Computed values

compound	case	theory	remark	N↑ − N↓ summed over all C atoms [electrons]	N↑ − N↓ summed over all F atoms [electrons]	N↑ − N↓ summed over all Si atoms [electrons]
4H-carborundum	F-F pair (F_C–F_i), 4H polytype, charge +1, spin 1/2, on the quasi-cubic site of C, about C1 symmetry	r²SCAN on HSE06 geometries	probably depends on the cell's size	0.20	0.06	0.74